Simulation summary

Within r2SCAN, Rh substituted at the W position in non-crystalline W2N (mean of the per-site values) (remark: not checked against measurements; a learned potential made the glass; only 2 sites gave a value; sites were chosen for an easy hop of the host's atom) is found to have a vacancy-hop activation energy relative to W self-diffusion (migration barrier difference minus binding energy) of -0.39 eV.